We ran r2SCAN+rVV10 on C6H8Br2HgN2 (No. 2) and found that its electrons per atom (filled shells, C 2p) is 2.8, its band centre from the valence band top (filled shells, C 2p) is -4.87 eV, its electrons per atom (filled shells, Br 4p) is 5.5 and its band centre from the valence band top (filled shells, Br 4p) is -1.48 eV. When Ga1 In1 Se2 Te2 Zn1 (No. 1) is calculated with r2SCAN+rVV10, the electrons per atom (filled shells, Zn 3d) is 10, the band centre from the valence band top (filled shells, Zn 3d) is -6.68 eV, the electrons per atom (filled shells, In 5s) is 1.1, the band centre from the valence band top (filled shells, In 5s) is -5.93 eV, the electrons per atom (filled shells, In 5p) is 1.7 and the electrons per atom (filled shells, Ga 4s) is 1.1. We ran r2SCAN meta-GGA on Ga4 Ru4 Y3 (No. 217) and found that its electrons per atom (filled shells, Y 4d) is 1.9, its band centre from the Fermi level (filled shells, Y 4d) is -2.22 eV, its electrons per atom (filled shells, Ru 4d) is 7.4, its band centre from the Fermi level (filled shells, Ru 4d) is -2.25 eV, its electrons per atom (filled shells, Ga 4s) is 1.1 and its band centre from the Fermi level (filled shells, Ga 4s) is -6.84 eV. When Ag2Ru2O7 (C2/m) is calculated with r2SCAN meta-GGA, the electrons per atom (filled shells, Ag 4d) is 9.7, the band centre from the valence band top (filled shells, Ag 4d) is -2.50 eV, the electrons per atom (filled shells, Ru 4d) is 5.5, the band centre from the valence band top (filled shells, Ru 4d) is -5.40 eV, the electrons per atom (filled shells, O 2p) is 4.8 and the band centre from the valence band top (filled shells, O 2p) is -4.47 eV.